DFT results

When orthorhombic Mg5 Mn2 O8 in #71 (ion: Li, by: interstitial, directions: 1) is calculated with a learned potential (on structures that it relaxed and DFT didn't) (remark: here with no correction for the supercell's size), the migration barrier for interstitial Li along the easiest path, by a learned potential is 4.93 eV.

We ran a learned potential (on structures that it relaxed and DFT didn't) on ilmenite-type manganese metagermanate in #148 (ion: Li, by: interstitial, directions: 1) and found that its migration barrier for interstitial Li along the easiest path, by a learned potential is 2.33 eV.

We ran a learned potential (on structures that it relaxed and DFT didn't) on o-LuFeO3 (ion: Li, by: interstitial, directions: 1) and found that its migration barrier for interstitial Li along the easiest path, by a learned potential is 1.13 eV.